{"compound": "Ti3Ni3SiP2", "space_group": "P-62m", "method": "r2SCAN", "V/N [Å^3/atom]": 12.5}
{"compound": "Ti2VSi (titanium vanadium silicide)", "space_group": "Fm-3m", "method": "PBE", "V/N [Å^3/atom]": 14.7}